Simulation summary

Compound; Symmetry; Case; Theory; Remark; Result
amorphous form of Ga2O3; -; "O atom (of a hydroxyl; neighbours Ga at 2.01 Å (which has 5 O), Ga at 2.07 Å (5 O); H at 0.974 Å; 0.97 Å from the defect) at interstitial H (charge +1; as a hydroxyl; nearest metals Ga at 2.5 Å, Ga at 2.6 Å, Ga at 2.6 Å, Ga at 3.2 Å and Ga at 3.3 Å)"; r2SCAN; "such values missed their lab check; a learned potential made the glass"; "quadrupole coupling C_Q of ¹⁷O -5.72 MHz; field-gradient asymmetry η 0.22"
Mg-Ti co-doped wurtzite AlN with 8.33% Mg and 8.33% Ti on the cation sites; -; (0001)-oriented film at +2% biaxial strain, single Al40Mg4Ti4N48 special quasirandom structure, monodomain; r2SCAN; the same calculation in r2SCAN+rVV10 missed its lab check; piezoelectric constant d33,f of a clamped film (along its normal) 9.03 pm/V
unimolecular decomposition MgF(OH)⁻ → OH + MgF⁻ in vacuum; -; -; ωB97M-V//ωB97X-D3(BJ); not checked against measurements; dissociation energy at 0 K 3.63 eV
an O vacancy near the interface of amorphous ZrO2 on amorphous Al2O3; -; 0.3 Å into the amorphous Al2O3 from interface 2, at a site bonded to 1 Al + 2 Zr, Fermi level at the VBM of amorphous ZrO2, against O2 molecules; r2SCAN; "one site in one model; not checked against measurements"; "formation energy (charge +1) 3.47 eV; formation energy (charge 0) 6.30 eV"
beta-Si3N4; P63/m; C on Si's site next to Ge on Si's site, charge -2, C1 symmetry; PBEsol at r²SCAN's lattice; further local modes may be missing; mean distance from C to 3 N neighbours (for the defect's C) 1.477 Å
gas-phase dissociative ionization e⁻ + α-terpinene → C9H13⁺ (SMILES C[CH]C1=CC=C(C)CC1) + CH3 + 2 e⁻; -; parent molecule: 1-isopropyl-4-methyl-1,3-cyclohexadiene; PBE0-D3(BJ)//ωB97X-D3(BJ); -; thermochemical threshold energy at 0 K 8.92 eV
the reaction NH3* → NH2* + H* on Mo(110) precovered with 10.7 F per nm²; -; 1.12 nm² cell; optB88-vdW//rev-vdW-DF2; "the same calculation in rev-vdW-DF2 missed its lab check on clean surfaces' barriers; the layer has a lower arrangement that the search missed; the barrier may be too high, as the path starts above the reactants' lowest state; any barrier to entering the layer is left out"; energy of the transition state relative to the gas-phase reactant -0.30 eV
Ne/1H-MoS2 (one Ne atom, pristine free-standing monolayer); -; at the vdW adsorption minimum; r²SCAN+rVV10; -; "distance from the sheet's mid-plane 4.49 Å; Bader charge of Ne -0.01 e; shortest distance from the guest Ne to the sheet's S 3.45 Å; largest displacement of an atom of the sheet 0.00 Å; net spin moment 0.00 μB"
amorphous SiO2 with a methylated surface, used as a model of SiOCH, having 2.8 Si-CH3 and 1.4 OH per square nanometer; -; reaction O-H* + SiPh(OMe)3 → O-SiPh(OMe)2* + MeOH (SiPh(OMe)3 = trimethoxy(phenyl)silane), supercell area 1.45 nm², p_gas = 10 Pa; transition-state theory on rev-vdW-DF2//r²SCAN+rVV10; "this method missed its lab check on sticking probabilities; one patch of a glass that a learned potential made; the slab may have a lower form"; "log10 of the net rate per site in s⁻¹, ignoring competing reactions (150 °C) -7.4; log10 of the net rate per site in s⁻¹, ignoring competing reactions (250 °C) -6.8; log10 of the net rate per site in s⁻¹, ignoring competing reactions (350 °C) -6.4; log10 of the net rate per site in s⁻¹, ignoring competing reactions (450 °C) -6.1"
the aqueous reaction Si(OH)(CH3)(SiH3)2 + HF → SiF(OH)(CH3)(SiH3) + SiH4; -; undissociated molecules at 1 mol/L in pure water, no explicit solvent; ωB97M-V/SMD//B3LYP-D4; "checked against only a few measurements; the continuum hydrates HF too weakly"; "Gibbs energy of reaction at 25 °C -154.8 kJ/mol; electronic energy of reaction -148.1 kJ/mol"
Lu2Zn17; R-3m; geometry optimized at the r²SCAN level; HSE06 + Boltzmann transport with a constant mean free path; "the same calculation in r2SCAN missed its lab check; the mean Hall coefficient's sign depends on the scattering that is assumed"; "ordinary weak-field Hall coefficient at 295 K (negative if electron-like) (field along a) 0.980 ×10⁻¹⁰ m³/C; ordinary weak-field Hall coefficient at 295 K (negative if electron-like) (field along c) 2.96 ×10⁻¹⁰ m³/C; ordinary weak-field Hall coefficient at 295 K (negative if electron-like) (averaged over directions) 1.64 ×10⁻¹⁰ m³/C"
clean α-Al2O3(0001); -; Cl atom (bonded to Si, and to Al of the surface) of intact adsorbed SiCl4, θ = 0.73 nm⁻²; HSE06 ΔSCF on r²SCAN+rVV10 geometries; "its lab check passed, but had no case like this; at best metastable, as a reacted form is lower"; core-level Cl 2p3/2 binding energy (from the vacuum level of the adsorbate-free surface, calibrated to one measured line) 206.79 eV
NH3 on bare C54-phase TiSi2(001); -; undissociated, 0.64 molecules/nm²; RPBE; "not checked against measurements; the thin slab distorts; the surface is metastable, as it has a lower form"; adsorption energy (negative if bound) -0.85 eV
bare Co(0001); -; "bis(ethylcyclopentadienyl)ruthenium adsorbed on a full inhibitor layer of acetylacetone (enol) (bound by Hacac → C5H7O2* + ½ H2; 2.7 per nm²), less one molecule per cell,, 1.47 nm² cell"; transition-state theory on optB88-vdW//r²SCAN+rVV10; "not checked against measurements; with estimated vibrations"; "Arrhenius activation energy of molecular desorption (250 °C) 1.04 eV; log10 of the rate constant of molecular desorption in s⁻¹ (150 °C) 5.9; log10 of the rate constant of molecular desorption in s⁻¹ (250 °C) 8.3; log10 of the rate constant of molecular desorption in s⁻¹ (350 °C) 9.9"
amorphous TiO2 surface with an OH density of 4.1 nm⁻²; -; "reaction [C5H13O2Si]* + Ru(tmm)(CO)3 → [C5H13O2Si]Ru(tmm)(CO)2* + CO (Ru(tmm)(CO)3 = tricarbonyl(trimethylenemethane)ruthenium) at a full inhibitor layer of trimethoxy(propyl)silane (bound by Si(nPr)(OMe)3 + H* → SiC5H13O2* + CH4O; 2.0 per nm²), supercell area 1.46 nm², p_gas = 10 Pa"; transition-state theory on rev-vdW-DF2//r²SCAN+rVV10; "not checked against measurements; one patch of a glass that a learned potential made; with estimated vibrations"; "Arrhenius activation energy of desorption of the gaseous product (250 °C) 0.16 eV; log10 of the rate constant of desorption of the gaseous product in s⁻¹ (250 °C) 12.7"
perovskite CaTiO3; -; (001) film at 0% biaxial strain, space group Pnma; HSE06 on r²SCAN+rVV10 geometries; not checked against measurements; computed band gap 4.0 eV
gas-phase reaction WCl4 + NH3 → WCl3(NH2) + HCl; -; -; ωB97M-V//PBE0-D3(BJ); "not checked against measurements; the barrier from the reactants' complex may be much higher"; "activation enthalpy at 298 K (one step, from separated reactants) 43.3 kJ/mol; Gibbs energy of activation at 298 K and 1 bar (one step, from separated reactants) 83 kJ/mol; Gibbs energy of activation at 500 K and 1 bar (one step, from separated reactants) 110 kJ/mol; Gibbs energy of activation at 700 K and 1 bar (one step, from separated reactants) 135 kJ/mol"
gaseous La(NH2)3; -; name: triamidolanthanum; r²SCAN-D4//ωB97X-D3(BJ); not checked against measurements; "vertical ionization energy 7.42 eV; adiabatic ionization energy 7.22 eV; adiabatic electron affinity 0.28 eV; anion vertical detachment energy 0.43 eV"
Y-doped tetragonal (P42/nmc) Hf0.5Zr0.5O2 with Y on 6.25% of cation sites and compensating vacancies on 1.56% of O sites; -; coherent with the (001) plane of the polar phase at -3% biaxial strain, in its own most stable orientation, one SQS supercell (Hf15Zr15Y2O63); PBEsol; the same calculation in r2SCAN+rVV10 missed its lab check; "mean static permittivity (at fixed strain) 40.1; static permittivity normal to the film (at fixed strain, with its fourfold axis along the film's normal) 20.7; lowest principal static permittivity (at fixed strain) 20.7; middle principal static permittivity (at fixed strain) 44.9; highest principal static permittivity (at fixed strain) 54.8"
interstitial C atom in the subsurface layers of the Ni/Si-terminated NiSi(111) slab; -; axes b < a < c, 1.3 C atoms/nm², most stable site up to 2.15 Å deep; rev-vdW-DF2; a host atom moved far off its site; "height of C above the clean surface's top atoms -0.60 Å; distance from C to the nearest Si 1.89 Å; distance from C to the nearest Ni 2.01 Å; Bader charge of C -1.21 e"
Si(111) surface with each topmost Si atom bonded to one H atom; -; etch step (*Si)Si(OH)3 + HF(g) → *SiH + SiF(OH)3(g) (HF breaking the last Si-Si back bond), computational cell spanning 1.15 nm² in the surface plane; r²SCAN+rVV10; its k-points omit Γ, so the gap may be too wide; lowest unoccupied level of the slab (after the step, with any gaseous product gone, relative to vacuum) -3.62 eV
gas-phase reaction e + CuF → Cu⁺ + F + 2e; -; -; PBE0-D3(BJ)//ωB97X-D3(BJ); not checked against measurements; thermochemical threshold energy at 0 K 11.93 eV
amorphous HfO2 with 6.7 OH per nm²; -; reaction O-H* + Hf(MeCp)2Me(OMe) → O-Hf(MeCp)2(OMe)* + CH4 (Hf(MeCp)2Me(OMe) = methoxo(methyl)bis(methylcyclopentadienyl)hafnium), 1.19 nm² cell, gas at 10 Pa; transition-state theory on optB88-vdW//r²SCAN+rVV10; "not checked against measurements; one patch of a glass that a learned potential made; with estimated vibrations"; "Arrhenius activation energy of desorption of the gaseous product (250 °C) 0.35 eV; log10 of the rate constant of desorption of the gaseous product in s⁻¹ (250 °C) 12.3"
a-InGaZnO (In:Ga:Zn = 1:1:2); -; O atom (bonded to 1 In, 1 Ga and 1 Zn at 1.81 to 2.05 Å), pristine, quenched model 6; HSE06 on r²SCAN geometries; "such values missed their lab check; a learned potential made the glass"; quadrupole coupling C_Q of ¹⁷O 4.88 MHz